cleavage of the Si–O bond of a Si(OH)$_2$-O unit in the ring cluster Si(OH)$_2$O(SiH$_2$O)$_3$ (modelling SiO$_2$) by H$_3$PO$_4$ in aqueous solution, plus 3 explicit H2O, etchant conc. 1 M, proceeding associatively on a path other than the lowest found
functional: LC-ωPBE-D3(BJ)/SMD//B3LYP-D4
remark: this method missed its lab check
largest free energy barrier at 25 °C measured from the reactants or any preceding minimum: 72.1 kJ mol⁻¹

aqueous cleavage of the Si-Si bond of Si(OH)F-Si on an edge of a ten-atom cage cut from silicon and capped with H, as on a (100) face (a cluster model of silicon) by acid hydrolysis with H3O⁺, 3 further explicit waters, etchant at 1 mol/L, a second alternative to the lowest path found, direct path with no adduct
functional: PBE0-D3(BJ)/SMD//B3LYP-D4
remark: this method missed its lab check; probably too high, as the hydronium must stay beside the bond
largest free energy barrier at 25 °C measured from the reactants or any preceding minimum: 127.3 kJ mol⁻¹

Si–H bond of the SiGe model cluster SiH$_2$(GeH$_3$)–H oxidized by aqueous CH3C(O)OOH in the presence of HF, single-step oxidation, alternative to the lowest path found, 3 added explicit waters, 1 M preassembled etchant
functional: ωB97M-V/C-PCM//B3LYP-D4
remark: this method missed its lab check
largest free energy barrier at 25 °C measured from the reactants or any preceding minimum: 148.4 kJ mol⁻¹

Ge–Ge bond cleavage in the SiGe cluster model Ge(SiH$_3$)$_2$(OH)-GeH$_3$ by OH⁻ in aqueous solution, 1 M etchant, 3 more waters treated explicitly, associative channel
functional: ωB97M-V/C-PCM//B3LYP-D4
remark: this method missed its lab check; ωB97M-V's barriers for Ge and SiGe are far above those from measured etch rates
largest free energy barrier at 25 °C measured from the reactants or any preceding minimum: 72.9 kJ mol⁻¹
log10 k (Eyring, per bond, k in s⁻¹, 25 °C, 1 M etchant): 0.0